DFT results

Within r²SCAN, NbFeBa2O6(110) surface (space group Fm-3m) is found to have a surface energy σ of 1.07 J/m2.
Gd4Si3S12(012) surface (space group P2_1/c) was studied in r²SCAN, where its surface energy σ equals 0.48 J/m2.
Within r2SCAN+rVV10, MnTl2Cl4(111) surface (space group P2_1/m) is found to have a surface energy σ of 0.25 J/m2.
Within HSE06, BeP2 (space group C2/c) is found to have a HSE06 hole complexity factor of 2.0, a hole mass mh along the lowest-mass direction with the HSE06 hybrid functional of 0.40 m₀, a HSE06-calculated hole mass mh along the highest-mass direction of 0.45 m₀, a minimum same-k energy spacing between the topmost valence band and the next near the valence band maximum in HSE06 of 0.03 eV, an assured hole complexity factor calculated with the HSE06 hybrid functional of 2.0 and an assured hole DOS mass mdh calculated with the HSE06 hybrid functional of 0.66 m₀.